Simulation summary

DFT-LDA predicts that the intermetallic Ru$_2$RhAl$_3$(110) surface [P4/mmm, no. 123] (8.4 Å film) (remark: doubtful: it includes the strain energy of another functional's geometry) has a surface energy of 2.6 J/m2. DFT-LDA predicts that the intermetallic Pt$_6$Pd$_5$Ga(001) surface [Immm, no. 71] (17.5 Å film) (remark: doubtful: it includes the strain energy of another functional's geometry) has a surface energy of 2.4 J/m2.